Calculated properties

According to DFT-LDA, rhombohedral Zr<sub>3</sub>Nb<sub>3</sub>Ir<sub>2</sub> [R32] (in the Ti<sub>3</sub>Nb<sub>3</sub>Ir<sub>2</sub> lattice) has a density of states within about 0.2 eV of the Fermi level of 0.741 states/eV per atom.

According to GGA-PBEsol, monoclinic MnVCo<sub>6</sub>Si<sub>4</sub> [C2/m] has a density of 7.340 g/cm³, a mean distance to the nearest neighbour of 2.380 Å, a lattice constant a of 7.788 Å, a lattice constant b of 5.650 Å, a lattice constant c of 6.193 Å and a β of the conventional cell of 108.3 °.

At the HSE level, rhombohedral Li<sub>2</sub>ClBr [R-3m] shows a calculated smallest direct gap of 6.358 eV.

According to DFT-LDA, monoclinic SrOBr [C2/m] has a volume of 22.9 Å³ per atom.

At the r²SCAN level, γ-titanium monoaluminide shows an elastic Debye temperature of 586.9 K.

According to Stillinger-Weber (force field), tetragonal Zn<sub>4</sub>S<sub>2</sub>SeTe [I-42m] has a bulk modulus of 81 GPa.

At the r2SCAN+D4 level, K2CdThS4 [P2/m] shows a hole mass (harmonic mean over directions) of 0.839 m_e.

At the WC level, cubic W<sub>2</sub>CrFe [Fm-3m] (in the Ta<sub>2</sub>CrFe lattice) (remark: doubtful: the run may have ended in a false, metastable or unconverged electronic or spin state) shows a density of states within about 0.2 eV of the Fermi level of 1.631 states/eV per atom.

At the HSE level, hexagonal PtZnIn<sub>2</sub> [P6<sub>3</sub>/mmc] shows a density of states within about 0.2 eV of the Fermi level of 0.421 states/eV per atom.

At the r2SCAN+SOC level, trigonal Be<sub>2</sub>PbS<sub>3</sub> [P-3m1] shows a density of states within about 0.2 eV of the Fermi level of 0.108 states/eV per atom.

According to rVV10, CuGeAsSe [R3m] has a density of states within about 0.2 eV of the Fermi level of 0.170 states/eV per atom and a mean Fermi velocity of 4.216 10⁵ m/s.

According to HSE, orthorhombic Ca<sub>4</sub>InGa<sub>5</sub>Si<sub>2</sub> [Imm2] has a density of states within about 0.4 eV of the Fermi level of 0.288 states/eV per atom.

According to GGA-PBEsol, tetragonal MgCd<sub>3</sub>Te<sub>4</sub> [I-42m] has an energy of formation of -0.49 eV per atom.

At the SevenNet-0 (machine-learned potential) level, trigonal SrCaAu<sub>2</sub>Ga<sub>2</sub> [P-3m1] shows a volume of 23.9 Å³ per atom.

According to r²SCAN, trigonal HfTi<sub>3</sub>Zn<sub>2</sub> [P-3m1] (in the HfTi<sub>3</sub>Al<sub>2</sub> lattice) has a density of states within about 0.2 eV of the Fermi level of 0.633 states/eV per atom, a spin polarisation near the Fermi level of -8.47 % and a largest spin moment on one atom of 1.130 μB.

As measured, SnS (orthorhombic, Pnma) at ambient pressure has a smallest direct gap of 1.3 eV. At the HSEsol level, alpha-stannous sulfide [Pnma] (at 1 gigapascals) shows a calculated smallest direct gap of 1.449 eV.

According to OFR2, tetragonal BaLaCuO<sub>4</sub> [I4mm] has a density of states within about 0.2 eV of the Fermi level of 0.271 states/eV per atom.

According to PET-MAD-S 1.6+D3(BJ) (machine-learned potential), rhombohedral Be<sub>2</sub>HgZnS<sub>4</sub> [R3m] has an energy of formation of -0.87 eV per atom.

At the MS-PBEl level, tetragonal Na<sub>2</sub>AlGaS<sub>4</sub> [I-4] shows a mean electron mass of 0.35 electron masses.

At the r2SCAN+D3(BJ)-ATM+SOC level, LaZnPN [R3m] shows a volume of 19.5 Å³ per atom.

At the DD-PBE0 level, cubic double perovskite strontium aluminum tantalate (at 10 gigapascals) shows a calculated band gap of 5.81 eV.

At the GGA-PBEsol level, V5Mo2 [I4/mmm] shows a bulk modulus of 220 GPa.

At the PET-OMat-S (machine-learned potential) level, Ta5Ru [C2/m] (+3% uniaxial strain along [010], other dimensions held) shows an energy relative to the unstrained cell of 14.20 meV/atom and a uniaxial stress, positive in tension of 8.478 GPa.

According to DD-r2SCANH, orthorhombic MgS<sub>2</sub> [Pnnm] (in the MgSe<sub>2</sub> lattice) has a calculated smallest direct gap of 3.470 eV.

According to DFT-LDA, orthorhombic ZrHf<sub>2</sub>CN<sub>2</sub> [Imm2] has a calculated band gap of 0.00 eV.

At the r²SCAN level, FeCoAl2 [Fm-3m] (at 10 GPa) shows an elastic constant C44 of 182.0 GPa, a Poisson's ratio (Hill average) of 0.226, a longitudinal speed of sound in a polycrystal of 8.384 km/s, a transverse speed of sound in a polycrystal of 4.986 km/s and an elastic Debye temperature of 742.8 K.

At the HSE level, tetragonal Na<sub>2</sub>MgZnAs<sub>2</sub> [P-4m2] shows a calculated band gap of 1.06 eV.

At the r2SCAN+D3(BJ)+SOC level, tetragonal HfV<sub>2</sub>CN<sub>2</sub> [I4mm] shows an energy of formation of -1.22 eV per atom.

According to r²SCAN, RbAuC2 [P42/mmc] has a highest zone-centre vibration of the computed cell of 2036 cm⁻¹.

According to r2SCAN+D3(BJ), tetragonal strontium digallide [I4<sub>1</sub>/amd] (remark: doubtful: it includes the strain energy of another functional's geometry) has an energy of formation of -0.57 eV per atom.

At the rVV10 level, cubic ZrIr<sub>7</sub> [Fm-3m] shows an energy of formation of -0.35 eV per atom.

According to PET-OMAD-S (machine-learned potential), tetragonal Al<sub>3</sub>AsSb<sub>2</sub> [P-4m2] has an elastic constant C44 of 39.45 GPa, a Poisson's ratio (Hill average) of 0.269, a Vickers hardness (empirical estimate) of 4.551 GPa, a longitudinal speed of sound in a polycrystal of 4.819 km/s, a transverse speed of sound in a polycrystal of 2.711 km/s and an elastic Debye temperature of 299.5 K.